Computed values

SrSbAs (space group Cmcm, no. 63), using the SrBiAs cell parameters / GGA-PBEsol / nearest-neighbor distance averaged over all atoms: 3.005 Å / ⟨d⟩ from the Sb site to its 8 NNs: 3.323 Å
WRhPtNi (space group I-4m2) / r²SCAN / volume per atom: 14 Å3/atom
WHfSe2Te2 (space group P3m1, no. 156) / rVV10 / lowest optical phonon frequency at Γ (imaginary shown as negative): 17.00 1/cm
2H-VSe2 (space group P6_3/mmc, no. 194) / BEEF-vdW / maximum local spin moment: 1.029 μB